Calculated properties

formula; space group; method; remark; energy of formation [eV per atom]
tetragonal Fe2Si5; P4/mmm, no. 123; PBE+D2; doubtful: it includes the strain energy of another functional's geometry; -0.28
trigonal CN2Nb6; P312, no. 149; DFT-PBEsol; -; -0.95